{"formula": "PtOF2", "sg": "Pca21", "case": "sheet, 2 layers", "xc": "DFT-LDA", "ionization energy [eV]": 9.2}
{"formula": "InLi2NaF6", "sg": "No. 146", "case": "V_Li⁰ defect (site 2 of 2), 40-atom simulation cell", "xc": "DD-r2SCANH", "theoretical energy separation between the highest filled and lowest empty states [eV]": 0.000, "total spin moment per cell [Bohr magnetons]": 1, "maximum local spin moment [Bohr magnetons]": 0.164}
{"formula": "MgGeN2", "sg": "No. 14", "case": "(010) surface plane, film thickness 9.8 Å", "xc": "GGA-PBEsol", "surface energy γ [J/m^2]": 1.5}
{"formula": "ZrTiGe2O8", "sg": "Cm", "case": "neutral Ge vacancy (6-fold site), 36-atom cell", "xc": "GGA-PBEsol", "average outward breathing displacement of the defect's nearest neighbours [Å]": 0.072, "maximum atomic displacement in the host lattice [Å]": 0.562}
{"formula": "BiCu3Ba2O6", "sg": "No. 123", "case": "(101) surface plane, film thickness 11.0 Å", "xc": "r²SCAN", "work function φ [eV]": 3.4}
{"formula": "In2Co", "sg": "No. 70", "case": "(100) surface plane, film thickness 5.2 Å", "xc": "GGA-PBEsol", "surface energy γ [J/m^2]": 1.0}
{"formula": "YSeO3F", "sg": "No. 11", "case": "(010) surface plane, film thickness 3.5 Å", "xc": "HSE", "⟨d_NN⟩ [Å]": 1.867, "separation of the film's two opposite outermost atomic planes [Å]": 2.483, "min. internuclear distance [Å]": 1.698}
{"formula": "IrSc2Lu4O12", "sg": "No. 1", "xc": "HSE", "Lu–neighbour distance averaged over the 6 closest atoms [Å]": 2.238}
{"formula": "NbYSe4", "sg": "No. 88", "xc": "TM", "remark": "doubtful", "hole eff. mass (directional harmonic avg.) [mₑ]": 0.796}
{"formula": "Ga3V5", "sg": "No. 119", "xc": "GGA-PBEsol", "C33 [GPa]": 248.4, "C44 [GPa]": 79.78, "Voigt-Reuss-Hill Poisson ratio ν_VRH": 0.350}
{"formula": "ZnMgSr4Sb3As", "sg": "No. 8", "xc": "MACE-MPA-0+D3(BJ) (machine-learned potential)", "transverse elastic wave velocity in the polycrystal [km/s]": 1.987, "θ_D from elastic constants [K]": 211.0}
{"formula": "CrW", "case": "(001) film, ≈13-Å-thick layer, film plane {110} in the underlying cubic frame", "xc": "GGA-PBEsol", "unit-cell parameter a [Å]": 3.006, "unit-cell parameter b [Å]": 4.235, "⟨d_NN⟩ [Å]": 2.545, "separation of the outermost nuclei along the surface normal [Å]": 10.53}